Calculated properties

Within DFT (PBEsol), surface V_Zr on ZrAl(001) (CrB prototype, Al/Zr termination) (unreconstructed) (remark: the same calculation in r2SCAN missed its lab check on pure metals' adatoms; its lowest form is Al vacancy plus Al on Zr's site; uses lower magnetic states in which it wasn't relaxed; this ideal face wouldn't be stable in equilibrium) is found to have a migration energy barrier in the [100] direction of 2.03 eV, an activation energy for diffusion along [100] (formation + migration), stoichiometric crystal at 300 °C of 2.72 eV and a transition-state energy above the lowest-lying metastable state on the migration path along [100] of 1.50 eV.

Within r²SCAN ΔSCF on r²SCAN+rVV10 geometries, a surface Hf atom (bonded to 6 O, and to Cl of the adsorbate; 1.6 Å below the adsorbate-free surface's top heavy atom; one of 2 alike) beside the adsorbed product of the step O-H* + TaCl5 → O-TaCl4* + HCl on hydroxylated monoclinic HfO2(-111), with 2.3 terminal OH and 2.3 bridging OH per nm² (coverage 0.76 per nm²) (remark: its lab check passed, but had no case like this; its calibration, in a metal, may not carry over; the product may have lower forms; less sure for a transition metal in a compound) is found to have a Hf 4f7/2 core ionization energy (relative to the vacuum level of the surface with no adsorbate, calibrated using one experimental peak) of 21.56 eV.

Within B2GP-PLYP-D3(BJ)//ωB97X-D3(BJ), the gas-phase dissociative ionization e⁻ + Hnacnac → CH3NHCCHC(CH3)NCH3 + CH3⁺ + 2 e⁻ (parent molecule: N,N'-dimethyl-2,4-pentanediimine (enamine)) (remark: this method's mean absolute error is over its lab check's limit) is found to have a minimum energy thermochemically required for the reaction at 0 K of 14.00 eV.

Within LAK on r²SCAN geometries, an O atom (bonded to 3 In and 1 Ga at 1.83 to 2.34 Å) in InGaZnO4 quenched into the amorphous state at 3 K ps⁻¹ (pristine, quenched model 3) (remark: such values missed their lab check; a learned potential made the glass) is found to have a ¹⁷O NMR quadrupolar coupling parameter C_Q of -2.45 MHz.

Within r²SCAN+rVV10, a capacitor at V = 0 (film: wurtzite Al0.75Sc0.25N (0001), both electrodes: TaC (111) with C termination) (single-domain film of 8 cation layers, zigzag-chain ordering of the minority cation, abrupt interfaces, rocksalt TaC coherently strained to the film) (remark: not checked against measurements) is found to have an out-of-plane polarisation at the film centre normalised to the bulk value of 103 %.

Si-terminated CoSi2(111) with an adlayer of CHC (periodic surface cell of 1.12 square nanometres) was studied in rev-vdW-DF2, where its electron work function at a surface coverage of 4.5 nm⁻² equals 4.24 eV, its q_Bader per adsorbate (average, 4.5 nm⁻²) equals -1.40 e, its electron work function at a surface coverage of 5.4 nm⁻² equals 3.90 eV, its q_Bader per adsorbate (average, 5.4 nm⁻²) equals -1.26 e, its electron work function at a surface coverage of 6.3 nm⁻² equals 3.61 eV and its q_Bader per adsorbate (average, 6.3 nm⁻²) equals -1.12 e.

a tetragonal P4mm BaTiO3(001) slab between two Ru-terminated RuAl(001) contacts held at the same potential (16 cation planes thick, ending in TiO2 below and BaO above, CsCl-type RuAl strained to fit the film, abrupt single-domain model, polarized toward the top interface) was studied in r²SCAN+rVV10 (remark: the same calculation in HSE06 missed its lab check; the electrode is strained by up to 5.9%; carriers spilled into the film in r2SCAN+rVV10, so barriers and fields reflect a pinned band edge, not the interface), where its Schottky barrier for electrons ΦBn (P away from the contact) equals 0.59 eV, its n-type Schottky barrier with polarisation pointing towards the interface equals -0.15 eV, its EF − EV at the interface that the polarisation points away from equals 1.61 eV and its EF − EV at the interface that the polarisation points towards equals 2.36 eV.

Within HISS, a regular O atom near the interface of amorphous Al2O3 on amorphous InGaZnO4 (1.6 Å into the amorphous InGaZnO4 from interface 2, total charge +1, reaction: O-H → H on another O, sought towards the channel's middle) (remark: one path at one site in one model; an end point may not be fully relaxed; may include a change elsewhere in the stack; the products have a lower arrangement; not checked against measurements) is found to have a backward barrier of 0.53 eV.

Within r²SCAN+rVV10, polar orthorhombic Hf0.5Zr0.5O2 (space group 29) with cation-site La at 6.25% and compensating O vacancies on 1.56% of the O sublattice ((001) film, -2% epitaxial strain, one Hf15Zr15La2O63 SQS supercell) is found to have an average effective coordination number of O of 3.3 and a d_mean(O), bond length of 2.125 Å.

An O atom (bonded to 2 In and 2 Zn; 1.81 Å from the defect) at interstitial H (charge +1; as a hydroxyl; nearest metals Zn at 2.3 Å, In at 2.3 Å, Zn at 2.4 Å, Ga at 2.7 Å and Zn at 3.0 Å) in amorphous In-Ga-Zn oxide (In:Ga:Zn = 2:1:3) was studied in LAK on r²SCAN geometries (remark: such values missed their lab check; a learned potential made the glass), where its ¹⁷O NMR quadrupolar coupling parameter C_Q equals -2.41 MHz.

Na_Al in 2H-AlN (most stable geometry for each charge state) was studied in hybrid DFT (HSE06) (remark: not checked against measurements), where its (0/-1) defect level above the top of the valence band equals 1.37 eV, its pressure coefficient of ε(0/-1) − EV equals 1 meV/GPa and its pressure coefficient of the (0/-1) transition level relative to the conduction band, as depth below the CBM equals 43 meV/GPa.

Within PBE0-D3(BJ), gaseous BH2(iPr) is found to have a dipole moment of the molecule, μ of 0.67 D, an energy of the highest-lying occupied molecular orbital of -8.34 eV, a calculated H-L gap of 7.10 eV, a zero point energy of 296.4 kJ/mol, a standard entropy S° at 298 K of 308 J/(mol K) and a harmonic wavenumber of the most intense infrared absorption of 2638 cm-1.

the reaction of HCl with Si(OH)3–OSi(OH)3 (model compound for SiO2) that cleaves the Si–O linkage in aqueous solution (3 additional explicit water molecules, 1 M preassociated etchant, associative pathway) was studied in B3LYP-D4/C-PCM (remark: this method missed its lab check), where its increase in Gibbs energy at 25 °C across the pair of points setting the barrier in ωB97M-V equals 102.6 kJ/mol.

One impact of a neutral 5 eV H atom on amorphous SiO2 with 1.4 free OH groups per nm² (incident along the normal, aimed at a point 0.1 Å from the highest Si atom, on a line that passes 1.28 Å from O at the top and 1.96 Å from H 0.1 Å above the top, slab at 0 K, depths below the host's highest atom, negative above it) was studied in r²SCAN molecular dynamics (remark: one trajectory, not a mean; a learned potential made the glass), where its instantaneous penetration depth of the projectile at 13 fs equals -0.73 Å, its instantaneous penetration depth of the projectile at 15.2 fs equals -1.26 Å and its instantaneous penetration depth of the projectile at 17.3 fs equals -1.80 Å.

A Hf atom (bonded to 7 O at 2.05 to 2.27 Å; 2.6 Å from the defect's centre; 1.0 Å into the monoclinic HfO2 from the interface) at an O vacancy with added 2 H (charge +4; 0.9 Å into the amorphous SiO2 from the interface) in a stack of amorphous SiO2 with a monoclinic HfO2(001) overlayer was studied in HSE06 ΔSCF (remark: atoms' shifts narrowly missed their lab check; one small model of the interface; includes a wider rearrangement of the stack; atoms move off their sites; the passivant doesn't stay bonded at the defect; the defect has rebonded away from its first site; the frozen core made Hf's shifts 21% too large in test molecules), where its Hf 4f binding energy shift with respect to the same atom without the defect equals 0.99 eV.

Within hybrid DFT (HSE06), a Si dangling bond (backed by two Si and one O) with added H near the interface of SiO2 on Si(001) (model 3) (0.8 Å into the Si from interface 2) (remark: one site in one model; a lower structure may be missing; this method missed its lab check) is found to have an E_bind (EF at Si VBM, relative to interstitial H at 8.3 Å depth in Si, positive = bound) of 1.40 eV, a binding energy Eb vs. H_i located 8.3 Å into the Si (EF at mid-gap of Si, positive = bound) of 2.51 eV and an Eb (relative to H_i at 8.3 Å depth in Si, EF = EC of Si, positive if bound) of 2.34 eV.